- W (Im-3m), (110) surface, 11.3 Å film: spline MEAM (force field) specific surface energy 2.92 J m-2 [lab value: W (Im-3m): mean surface energy = 2.8 J/m² (crystal-vapor)]
- CdHgS2 (100) (#29), film 7.2 angstroms in thickness: PET-OMat-S+D3(BJ) (machine-learned potential) specific surface energy 0.39 J m-2
- sodium iron arsenide (100) (#129), film 7.7 angstroms in thickness: DFT-LDA (remark: doubtful) specific surface energy 1.34 J m-2
- HfSnO4 (101) (#141), film 9.7 angstroms in thickness: MACE-MPA-0+D3(BJ) (machine-learned potential) specific surface energy 1.10 J m-2